DFT results

A surface Mo atom (bonded to O and 10 Mo, and to Cl of the adsorbate; 1.1 Å below the adsorbate-free surface's top heavy atom; one of 4 alike) beside reacted HfCl4 (split into Cl3Hf (on Mo and O) and Cl (on Mo)) on Mo(110) with half a monolayer of O adsorbed at three-fold hollows in a (2×1) pattern (0.89 nm⁻² coverage) was studied in RPBE ΔSCF on r2SCAN+rVV10 geometries (remark: its lab check passed, but had no case like this; other products may be lower), where its binding energy E_b of the molybdenum 3d5/2 level with respect to the Fermi energy after calibration to one experimental line equals 227.95 eV and its XPS chemical shift of Mo 3d5/2 from the substrate component equals 0.06 eV. Within ωB97M-V//ωB97X-D3(BJ), the gas-phase unimolecular decomposition of the CoI(CO) cation to the CoI cation and neutral CO (remark: not checked against measurements; a ground state's spin is unsure) is found to have a ΔE of dissociation at 0 K of 1.47 eV. the gas-phase reaction CoCp(CO) + SiH(OSiH3)3 → CoH(Si(OSiH3)3)Cp(CO) (second reactant: a molecular model of a hydride; surface modeled: silica) was studied in ωB97M-V//ωB97X-D3(BJ) (remark: not checked against measurements; the bond is only partly broken in the product), where its Δ_rH(298 K) equals -82.0 kJ/mol, its Gibbs free energy change for the reaction at 100 °C and 1 bar equals -1.4 kJ/mol, its Gibbs free energy change for the reaction at 200 °C and 1 bar equals 20.3 kJ/mol, its Gibbs free energy change for the reaction at 300 °C and 1 bar equals 41.8 kJ/mol and its Gibbs free energy change for the reaction at 400 °C and 1 bar equals 63.2 kJ/mol. Within ωB97X-D3(BJ), gaseous TiCl2(NEt2) (name: dichloro(diethylamido)titanium) is found to have a charge on the Ti atom from Hirshfeld population analysis (HPA) of 0.46 e, a Hirshfeld (stockholder) charge of each Cl atom of -0.23 e, a net Hirshfeld charge on the diethylamide ligand of -0.01 e, a Hirshfeld spin population ρ_spin(Ti) of 1.00, a Hirshfeld spin on each Cl of 0.01 and a Hirshfeld α − β electron population on the N(CH₂CH₃)₂ ligand of -0.02. The reaction HfCp(NMe2)3 → C11H22HfN3* + H* (by C-H scission; HfCp(NMe2)3 = (cyclopentadienyl)tris(dimethylamido)hafnium) at a full inhibitor layer of 3-hexyne (bound by hexyne → C6H9* + ½ H2; 3.4 per nm²) on bare W(110) slab (1.48 nm² supercell) was studied in r2SCAN+rVV10, where its QTAIM charge of the reacting W atom at the transition state equals 0.13 e, its QTAIM charge of the reacting C atom at the transition state equals 0.41 e and its QTAIM charge of the reacting H atom at the transition state equals -0.33 e. Within rev-vdW-DF2, Ti(NH2)I(ads) on TiN(100) with N/Ti termination is found to have a net atoms-in-molecules (AIM) charge of the adsorbate of -0.05 e, a change in work function due to adsorption of one adsorbate per 1.07 nm² of 0.35 eV and a wavenumber of the stiffest harmonic adsorbate mode of 3438 cm^-1. An N atom (bonded to 2 C and Si) of intact adsorbed SiH3(NiPr2) on p(2×2) asymmetric-dimer reconstruction of clean Si(100) (0.85 nm⁻² coverage) was studied in PBEsol ΔSCF on r2SCAN+rVV10 geometries (remark: not checked against measurements; at best metastable, as a reacted form is lower), where its N 1s core-level shift with respect to gaseous SiH3(NiPr2) (its N bound to 2 C and Si) equals 0.00 eV. A C atom (in C9H22N3, which has no bond to the surface; bonded to H, N and 2 C; one of 2 alike) of reacted N,N'-diisopropyl-N'',N''-dimethylguanidine (turned into C9H22N3 (with H from the slab, with no bond to the surface)) on (101) surface of α-cristobalite SiO2 with a single-silanol density of 4.9 nm⁻² (0.61 nm⁻² coverage) was studied in PBEsol ΔSCF on r2SCAN+rVV10 geometries (remark: not checked against measurements; other products may be lower), where its core-level C 1s binding-energy shift (relative to C bonded to H, N and 2 C in gaseous Hguan, 1.45, 1.52 and 1.53 Å from its heavy neighbours) equals 1.23 eV.